Simulation summary

Calculations on HfZrTiN3 (P3m1) (+1.6% biaxial strain in the (0001) plane) with MACE-MPA-0 (machine-learned potential) yield an energy relative to the unstrained cell of 7.867 meV/atom and a mean in-plane stress, positive in tension of 6.943 GPa.
Calculations on skutterudite IrSb3 (-1.6% [111] uniaxial strain) with AM05 yield an energy relative to the unstrained cell of 2.888 meV/atom and a uniaxial stress, positive in tension of -2.291 GPa.
With CHGNet 0.3.0 (machine-learned potential), we obtain for rhombohedral Ti4C3N (R-3m) (-1.2% (0001) biaxial strain) an energy relative to the unstrained cell of 3.438 meV/atom and a mean in-plane stress, positive in tension of -4.485 GPa.
Calculations on tetragonal LaBiAl2O6 (I-42m) (-1% [001] uniaxial strain) with SevenNet-0 (machine-learned potential) yield an energy relative to the unstrained cell of 0.706 meV/atom and a uniaxial stress, positive in tension of -2.081 GPa.